formula, symmetry, theory, result
Pt₃Ga₇, "Im3̄m, #229", DFT-r2SCAN, DOS at the Fermi level (SOC included) 0.24 per eV per atom
ScTaFeCo, P4mm, DFT-r2SCAN, DOS at the Fermi level (SOC included) 0.53 per eV per atom; cohesive energy including spin-orbit coupling 5.35 eV atom⁻¹
CaAg₂Au₄, "I4/mmm, #139", DFT-r2SCAN, DOS at the Fermi level (SOC included) 0.35 per eV per atom
Ni₂Bi₃, "R3̄c, #167", DFT-r2SCAN, DOS at the Fermi level (SOC included) 0.54 per eV per atom
YHfAl4, F-43m, DFT-r2SCAN, DOS at the Fermi level (SOC included) 0.27 per eV per atom; cohesive energy including spin-orbit coupling 4.58 eV atom⁻¹
FePt₆Cu, "Fm3̄m, #225", DFT-r2SCAN, DOS at the Fermi level (SOC included) 0.82 per eV per atom; cohesive energy including spin-orbit coupling 5.11 eV atom⁻¹
Ca₄PtBiO, "I4mm, #107", r2SCAN+rVV10, DOS at the Fermi level (SOC included) 0.36 per eV per atom
BaSnSb, P4/nmm, r2SCAN+rVV10, DOS at the Fermi level (SOC included) 0.43 per eV per atom
La2Au5Al5, Pmmm, DFT-r2SCAN, DOS at the Fermi level (SOC included) 0.32 per eV per atom
Ba2Pt4In3, Cmce, DFT-r2SCAN, DOS at the Fermi level (SOC included) 0.42 per eV per atom
MgPd₄Pt₃, "C2/m, #12", DFT-r2SCAN, DOS at the Fermi level (SOC included) 1.11 per eV per atom
AgSnSeS, "P4mm, #99", r2SCAN+rVV10, DOS at the Fermi level (SOC included) 0.30 per eV per atom
LaIr₃Pt₂, "P6/mmm, #191", DFT-r2SCAN, DOS at the Fermi level (SOC included) 0.75 per eV per atom; cohesive energy including spin-orbit coupling 6.11 eV atom⁻¹
CaPt₄Ga₆, "P6̄m2, #187", DFT-r2SCAN, DOS at the Fermi level (SOC included) 0.36 per eV per atom
Ta2V3Mn, P63/mmc, DFT-r2SCAN, DOS at the Fermi level (SOC included) 0.41 per eV per atom; cohesive energy including spin-orbit coupling 5.53 eV atom⁻¹
Rb₃Pa₂S₅Cl₂, "I4/mmm, #139", r2SCAN+rVV10, DOS at the Fermi level (SOC included) 0.90 per eV per atom
Ca₄RhAu, "P4/mmm, #123", DFT-r2SCAN, DOS at the Fermi level (SOC included) 0.35 per eV per atom
PbV6O11, C2/m, r2SCAN+U, DOS at the Fermi level (SOC included) 0.07 per eV per atom
Mg₈AgAu₂, "Immm, #71", DFT-r2SCAN, DOS at the Fermi level (SOC included) 0.32 per eV per atom
CoIr₄, "I4/m, #87", DFT-r2SCAN, DOS at the Fermi level (SOC included) 0.81 per eV per atom; cohesive energy including spin-orbit coupling 6.04 eV atom⁻¹
Hf₆MnSi₂, "P6̄2m, #189", DFT-r2SCAN, DOS at the Fermi level (SOC included) 0.60 per eV per atom; cohesive energy including spin-orbit coupling 5.86 eV atom⁻¹
NbPd6Te, P4/mmm, DFT-r2SCAN, DOS at the Fermi level (SOC included) 0.46 per eV per atom
LaPt₄In, "Cmmm, #65", DFT-r2SCAN, DOS at the Fermi level (SOC included) 0.31 per eV per atom
Ag₂Au₆Zn₃, "C2/m, #12", DFT-r2SCAN, DOS at the Fermi level (SOC included) 0.25 per eV per atom